DFT results

Calculations on LuAlSi2O7 (C2) with GGA-PBEsol (remark: without LO-TO splitting) yield a maximum zone-center phonon frequency (no LO-TO splitting) of 999 1/cm.
With MACE-MPA-0+D3(BJ) (machine-learned potential), we obtain for LiGaSi2O6 (C222) an E_form of -2.7 eV atom⁻¹.
With HSE06 hybrid DFT, we obtain for Rh2Sn3Pb (Fmm2) a θ_D^el of 263.9 K.
With PBE0-1/3+SOC, we obtain for K2PtS2 (Cmc21) a theoretical E_g (direct) of 4.271 eV.
Calculations on GaAl3N3P (Amm2) (-1.5% uniaxial strain along [010]) with PET-OMat-S+D3(BJ) (machine-learned potential) yield an average volume per atom of 13 Å³ per atom.
With r2SCAN meta-GGA, we obtain for Sc2PSe (C2/m) an average DOS within approximately ±0.4 eV of the Fermi level of 0.387 states/eV per atom and a maximum zone-centre vibrational frequency of the computational cell of 300.1 1/cm.
With mBEEF, we obtain for Y3Hg2Ga (P4/mmm) an average DOS within approximately ±0.2 eV of the Fermi level of 0.632 states/eV per atom.
With GGA-PBEsol, we obtain for ordered CsK0.5Rb0.5AuP (Pm) a polycrystalline shear wave velocity of 1.119 km/s and a θ_D^el of 118.8 K.
With SOGGA11, we obtain for Ca2AuP (Fm-3m) (remark: without LO-TO splitting) a maximum zone-center phonon frequency (no LO-TO splitting) of 195 1/cm.
With rMS-RPBEl, we obtain for ordered Ge0.5Si1.5C3 (Cm) (at 15 GPa) an average DOS within approximately ±0.2 eV of the Fermi level of 0.143 states/eV per atom.
With HSE06 hybrid DFT, we obtain for Ba2Ni3S5 (Cmmm) an E_form of -1.1 eV atom⁻¹.
Calculations on ZrPt2Cu (I4/mmm) with r2SCAN meta-GGA yield an average DOS within approximately ±0.2 eV of the Fermi level of 0.380 states/eV per atom and an average v_F of 5.644 10⁵ m/s.